Crystal	System	Method	Magnetic moment within the Mo's atomic spheres (at 13.99 fs) [μB]	Magnetic moment within the Mo's atomic spheres (at 27.19 fs) [μB]	Magnetic moment within the Mo's atomic spheres (at 42.59 fs) [μB]	Magnetic moment within the Mo's atomic spheres (at 60.19 fs) [μB]	Magnetic moment within the Mo's atomic spheres (at 79.99 fs) [μB]	Magnetic moment within the Mo's atomic spheres (at 104.19 fs) [μB]
initially clean Mo(110) with 3.6 H atoms added per nm²	recoil ejection of Mo from the surface, kick along the outward normal to the Mo atom, which has 10 Mo-Mo and 1 Mo-H bonds to the surface and lies 1.07 Å below the highest atom, 0.84 nm² cell at 0 K, one trajectory after a recoil of 8.206 eV	r²SCAN molecular dynamics	0.00	2.17	3.11	3.80	4.13	4.32